Simulation summary

DD-r²SCANH run on Pb2B2SiO7 in P-421m, No. 113 finished: calculated smallest direct gap = 5.276 eV